DFT results

Q: What does r2SCAN meta-GGA give for half-Heusler CuMgSb (space group No. 216)?
A: The bulk modulus is 75 GPa.

Q: What does HSEsol give for MgCdZn2Se4 (space group I-42m)?
A: The volume is 24.5 Å³/atom.

Task: estimate the DFT (PBEsol) result for the (11-24) face of Ni2Sn (space group No. 194) (no spin).
Answer: surface energy 1.36 J/m2

Task: estimate the r2SCAN+rVV10 result for the (011) face of Bi15O24Y (space group No. 6) (remark: from the mean of two faces 0.5 eV apart; a learned potential puts a cut that couldn't be used 0.16 J/m² lower; the crystal distorts in a learned potential).
Answer: semilocal electron affinity 4.09 eV and semilocal ionisation energy 5.93 eV

Q: What does r2SCAN meta-GGA give for Al4N5Y (space group No. 186)?
A: The shear modulus is 110 GPa and the Young's modulus is 274 GPa.

Task: estimate the r2SCAN meta-GGA result for Ni4O16VW3 (space group No. 3).
Answer: largest atomic moment 1.53 μB, magnetisation 0.33 T, size of the spin polarisation at Fermi level 74 % and lead of parallel spins over the best other order 7 meV per magnetic atom

Q: What does r2SCAN+rVV10 give for the (001) face of Au7In3Pd8 (space group No. 65)?
A: The surface energy is 1.62 J/m2.

Task: estimate the r2SCAN+U+rVV10 result for the (100) face of Cu13O7 (space group No. 13).
Answer: surface energy 1.02 J/m2